Calculated properties

Task: estimate the RPBE ΔSCF on r²SCAN+rVV10 geometries result for a Cl atom (bonded to Ge, and to Ru of the surface) of intact adsorbed GeCl4 on Ru(0001) with one hcp-bound O atom per four top-layer Ru atoms (2×2 periodicity) (θ = 0.99 nm⁻²) (remark: not checked against measurements; at best metastable, as a reacted form is lower).
Answer: Cl 2p3/2 BE shift (after adding the work function of the surface without adsorbates, reference: Cl attached to Ge in GeCl4 vapor) -1.90 eV

Task: estimate the rev-vdW-DF2//r²SCAN+rVV10 result for the reaction N-TaCl4* + H → N-TaCl3* + HCl (ligand's removal by a hydrogen atom; following N-H* + TaCl5 → N-TaCl4* + HCl; the grafted Ta is bonded to one N of the surface) on TaN(0001) (θ phase), NH-terminated with every next-layer N site filled by NH (0.89 nm² slab cell) (remark: not checked against measurements; a structure isn't fully relaxed; its electronic state is in doubt; other bonds change too).
Answer: backward barrier from the adsorbed products 3.02 eV

Task: estimate the r²SCAN on r²SCAN+rVV10 geometries result for a C atom (bonded to H and 2 C) of intact adsorbed acetylacetone (enol) on clean amorphous Al2O3 surface (θ = 0.90 nm⁻²) (remark: one small patch, and a learned potential made the glass; at best metastable, as a reacted form is lower).
Answer: atoms-in-molecules (AIM) charge on C in the ground state 0.02 e, atoms-in-molecules (AIM) charge on C with the core vacancy present and its charge counted -1.27 e and Bader electrons gained by the adsorbate upon core-hole creation (overestimates the charge transfer) 0.14

Task: estimate the binary-encounter-Bethe (BEB) theory on G0W0 levels//ωB97X-D3(BJ) result for gaseous Co(MeCp)(CO)2 (name: dicarbonyl(methylcyclopentadienyl)cobalt) (remark: not checked against measurements).
Answer: Maxwellian electron-impact ionization rate coefficient at Te = 2 eV 9e-16 m³/s, Maxwellian electron-impact ionization rate coefficient at Te = 3 eV 5.5e-15 m³/s, Maxwellian electron-impact ionization rate coefficient at Te = 5 eV 3.1e-14 m³/s and Maxwellian electron-impact ionization rate coefficient at Te = 10 eV 1.6e-13 m³/s

Task: estimate the RPBE result for Al segregant at the N-terminated Ir(111)/WC-type TaN(0001) coincidence interface (one solute per 1.02 nm² of interface, lattice-matched at 16:13 surface cells with a 13.9° twist, mismatch strain of 2.7% and 2.7% taken up by TaN) (remark: the same calculation in r2SCAN missed its lab check; an idealized interface, with no sites tried inside the TaN; the fracture surfaces are metastable).
Answer: effect of solute on work of separation, per solute atom, Rice-Wang (positive = cohesion-enhancing, negative = embrittling), Ir-side fracture surface carrying the solute 0.31 eV

Q: What does r²SCAN ΔSCF give for a Ga atom (with a share of the trapped electrons; neighbours O at 1.90, 1.93 and 1.96 Å; nearest metal Ga at 2.43 Å; 1.86 Å from the defect) at an O vacancy holding one H (charge -1; as H on metal; the missing O was bonded to 3 Ga; nearest metals Ga at 1.9 Å, Ga at 1.9 Å, Ga at 2.0 Å, Ga at 2.6 Å and Ga at 3.2 Å) in amorphous Ga2O3 (remark: not checked against measurements; a learned potential made the glass; metals trap two of the electrons; without the cell's charged background, about 0.2 eV higher per unit of positive charge)?
A: The Ga 2p XPS binding energy shift vs. the mean over Ga atoms in the defect-free film is -0.44 eV.

Q: What does r²SCAN+rVV10 give for an unsupported 6-cation-layer Hf0.5Zr0.5O2 (101) slab cleaved from the tetragonal P42/nmc phase (indexed on a 3.6 × 3.6 × 5.2 Å cell, Hf and Zr in alternate planes, bare, doped with 1 Y for Hf and 1 interstitial H per 45 Å² cell, dopants in the second cation layer) (remark: this method missed its lab check; the doped film is only metastable; the doped film is only metastable with the dopants in the middle)?
A: The E_seg(Y) relative to the slab's central layers (negative means segregation is preferred) is -0.496 eV per Y.

Task: estimate the r²SCAN+rVV10 result for (Ca, Ti) co-doped layered hexagonal GaN with 16.7% Ca and 16.7% Ti on the cation sites, layers held flat (pinned to the wurtzite polymorph's (0001) surface mesh, biaxial in-plane strain of +2%, cation disorder from a single Ga32Ca8Ti8N48 SQS).
Answer: effective coordination number of Ga 3.4, mean interatomic distance from Ga to its bonded neighbors 1.922 Å, effective coordination number of Ca 4.6, mean interatomic distance from Ca to its bonded neighbors 2.246 Å, effective coordination number of Ti 3.8 and mean interatomic distance from Ti to its bonded neighbors 1.938 Å

Task: estimate the DLPNO-CCSD(T)/CBS//B3LYP-D4 plus ωB97M-V/SMD solvation result for Si–Sn bond cleavage in SiH2(OH)-SnH3 (a cluster model of SiGeSn) by F⁻ in aqueous solution (extra explicit waters: 3, etchant: 1 M, mechanism: associative) (remark: this method missed its lab check; the change with temperature is unreliable; rough, as its top isn't a saddle).
Answer: log10 of the reaction rate per bond in 1/s from the Eyring equation at 80 °C with 1 M etchant 5.2

Q: What does rev-vdW-DF2//r²SCAN+rVV10 give for the etch step (*Ge)SiF3 + HCl(g) → *GeH + SiClF3(g) (HCl breaking the last Si-Ge back bond) on Ge(111), with one H on each top Ge atom (1.25 nm² cell) (remark: not checked against measurements)?
A: The adsorption energy ΔE_ads of the unreacted species (more negative = more strongly bound) is -0.18 eV, the reaction energy ΔEr (free reactants → free products) is -0.43 eV, the relative energy of the adsorbed product state (separated reactants = 0) is -0.62 eV and the energy required to desorb the volatile reaction product is 0.18 eV.

Task: estimate the RPBE//rev-vdW-DF2 result for SiH2I2 adsorbed on Si-terminated CoSi2(111) precovered with 6.3 I per nm² (simulation cell of 1.12 nm² in the surface plane) (remark: the same calculation in rev-vdW-DF2 missed its lab check on clean surfaces; the layer has a lower arrangement that the search missed).
Answer: adsorption energy, with more negative values meaning stronger binding 0.51 eV and adsorption energy penalty vs. the clean surface (positive = weaker binding) 0.27 eV

Q: What does hybrid DFT (HSE06) give for an O vacancy near the interface of HfO2/SiO2 on Si(001) (model 2) (in amorphous HfO2, 0.3 Å away from interface 3, which is the second interface between SiO2 and HfO2, with 3 bonds to Hf) (remark: one site in one model; a metastable level; this method missed its lab check)?
A: The ΔQ (+1/0) is 5.5 amu^½ Å.

Task: estimate the DFT (r2SCAN) result for a Zn atom (bonded to 4 O; 2.70 Å from the defect) at interstitial H (charge -1; as a hydroxyl; nearest metals Zn at 2.3 Å, Zn at 2.3 Å, Zn at 2.6 Å, Zn at 2.7 Å and In at 2.8 Å) in amorphous In-Ga-Zn oxide (In:Ga:Zn = 1:3:6) (remark: not checked against measurements; a learned potential made the glass; metals trap two of the electrons, and in HSE06 such forms are almost never as stable as charge +1; without the cell's charged background, about 0.2 eV higher per unit of positive charge; with the core hole its sign may differ).
Answer: Zn 1s binding energy shift in the initial-state approximation, relative to the Zn mean in the pristine film 0.24 eV and Zn 1s binding energy shift in the initial-state approximation, relative to the same atom without the defect 0.02 eV

Q: What does harmonic transition-state theory on rev-vdW-DF2 give for the reaction Rh(Me-amd)(CO)2* → Rh(CO)2* + Me-amd* on Rh(111) precovered with 5.7 NH per nm² (1.57 nm² cell, Me-amd: N,N'-dimethylacetamidinate) (remark: this method missed its lab check on clean surfaces' barriers; the barrier may be too high, as the path starts above the reactants' lowest state; may be too fast, as any rise to the separated fragments isn't counted)?
A: The log10(k1/s⁻¹), forward step, T = 200 °C is 6.9, the log10(k1/s⁻¹), forward step, T = 300 °C is 7.8, the log10(k1/s⁻¹), forward step, T = 400 °C is 8.4 and the log10 of the reactive sticking coefficient at 300 °C, neglecting site blocking by the layer is 0.0.

Task: estimate the PBEsol + harmonic transition-state theory on rescaled r²SCAN geometries and vibrations result for interstitial Cl (Cl_i) diffusion in MoSi2 in #139 (mechanism: Cl kicks out Si en route, direction: fastest within (001), gas: 1 bar Cl2, dilute limit, no compound formed) (remark: not checked against measurements; one saddle of the network is mostly a move of host atoms, with an assumed prefactor).
Answer: log10 permeability in atoms/(m·s) at 100 °C -104.9, log10 permeability in atoms/(m·s) at 400 °C -50.1 and log10 permeability in atoms/(m·s) at 800 °C -24.6

Task: estimate the PBEsol on r²SCAN+rVV10 geometries result for CaTiO3 in the perovskite structure with 1 Na and 1 F substituting for Ca and O, respectively, per 8 f.u. (Pm-symmetry configuration, lowest in energy of those found, stress σ = 0, pseudocubic directions with c ≥ b ≥ a) (remark: not checked against measurements).
Answer: mean F Born charge Z* parallel to a -1.13 e, site-averaged b-axis Born effective charge of fluorine -2.67 e and average c-axis Born charge of fluorine -1.10 e

Task: estimate the PBEsol on HSE06 geometries result for Mn on Ga's site next to Zn on Ga's site in wurtzite GaN in P63mc (charge 0, spin 3/2, about Cs symmetry, nucleus: Zn with 4 N at 2.00 to 2.13 Å, part of the defect, 3.2 Å from the atom with the most spin) (remark: the isotropic part lacks core polarization).
Answer: a_iso(⁶⁷Zn) 2.71 MHz and axial component (A∥ − A_iso)/2 of the ⁶⁷Zn hyperfine tensor -0.08 MHz

Q: What does PBEsol (partly with r²SCAN force constants) + T-matrix and Boltzmann transport give for Cr on Al's site in zinc-blende AlAs in F-43m (charge -1, 4 unpaired electrons, no free-carrier scattering, 1e20 defects/cm³) (remark: the same calculation in r2SCAN missed its lab check on dopants that give free carriers; the defect's scattering is probably a little low; leaves out scattering by the defect's spin or reorientation; from a small supercell, whose images affect the defect strongly; sensitive to a small gap between the defect's levels)?
A: The mean phonon-defect scattering rate τ⁻¹ at a frequency of 0.5 THz is 0.39 ns⁻¹, the mean phonon-defect scattering rate τ⁻¹ at a frequency of 1 THz is 15 ns⁻¹, the mean phonon-defect scattering rate τ⁻¹ at a frequency of 1.5 THz is 190 ns⁻¹, the mean phonon-defect scattering rate τ⁻¹ at a frequency of 2 THz is 140 ns⁻¹, the mean phonon-defect scattering rate τ⁻¹ at a frequency of 3 THz is 71 ns⁻¹ and the mean phonon-defect scattering rate τ⁻¹ at a frequency of 4 THz is 60 ns⁻¹.

Q: What does PBE0-D3(BJ)/SMD//B3LYP-D4 with no outer waters give for the aqueous conversion of [Bi(C6H4O7)(H2O)3]⁻ (distorted pentagonal pyramidal, singlet, ligand bound by 1 alcohol O and 2 carboxyl O) to [Bi(C6H4O7)(H2O)4]⁻ (pentagonal bipyramidal, singlet, ligand bound by 1 alcohol O and 2 carboxyl O) (balanced by liquid water; ligand, in any protonation state: citrate) (remark: not checked against measurements)?
A: The ΔG° at 25 °C is 10.0 kJ/mol.

Task: estimate the harmonic transition-state theory on r²SCAN+rVV10//rev-vdW-DF2 result for CH3CNC(CH2)CH2* → CH3CNC(CH)CH2* + H* on Al/Cu-terminated θ-CuAl2(101) (remark: the same calculation in rev-vdW-DF2 missed its lab check on barriers; the surface itself rearranges).
Answer: log10(k1/s⁻¹), forward step, T = 200 °C -2.3, log10(k1/s⁻¹), forward step, T = 300 °C 0.3, log10(k1/s⁻¹), forward step, T = 400 °C 2.2 and log10 of the reverse rate constant in s⁻¹ at 300 °C, per site at unit coverages 4.6

Q: What does r²SCAN+rVV10 on rescaled r²SCAN geometries give for I trapped at a vacancy of Al in RuAl in Pm-3m (I next to 8 Ru and 6 Al) (remark: not checked against measurements; the lowest interstitial has a host atom off its site, which may take a high barrier to reach; the small cell strains the interstitial, raising its energy; the lone vacancy reconstructs, with one Ru atom moved from its own site to a site of Al)?
A: The binding energy Eb between the vacancy and the I interstitial (zero-point vibrations omitted, positive if binding is favourable) is 8.96 eV and the Eb(I–vacancy) for interstitial I (positive = bound, incl. r²SCAN ZPE) is 8.96 eV.

Task: estimate the DFT (r2SCAN) result for a suspended (112)-oriented film, 1.81 nm in thickness, of NbAs in #109 (16 atomic layers thick, inequivalent surfaces, Nb termination on top) (remark: magnetic here, unlike the bulk, perhaps spuriously; functionals differ widely on its moments; another spin state competes; the density wasn't fully converged).
Answer: maximum atomic magnetic moment 0.92 Bohr magnetons, lowest signed atom-resolved magnetic moment (positive along the largest moment) -0.03 Bohr magnetons and signed sum of atomic magnetic moments in the 32-atom cell 1.96 Bohr magnetons

Q: What does dielectric-dependent r²SCAN hybrid on r²SCAN geometries give for Ge on In's site at the In core of the Lomer edge dislocation in InP in F-43m (Burgers vector 1/2⟨110⟩, line along ⟨110⟩, glide plane (001), core structure: 5/7 ring, one defect per 16.7 Å of line) (remark: the same calculation in r2SCAN missed its lab check in Si; includes the potential of a charged line, which depends on the cell; the crystal between the cell's cores is strongly sheared)?
A: The binding energy to the dislocation in charge state +1 (positive = attractive) is 1.30 eV.

Task: estimate the RPBE at r²SCAN's lattice result for a substitutional P impurity at the Te site (P_Te) in ZnTe in #216 (-1 charge state, Td symmetry).
Answer: average P–Zn bond length (4 bonds of the defect P, 64-site supercell, single k-point) 2.329 Å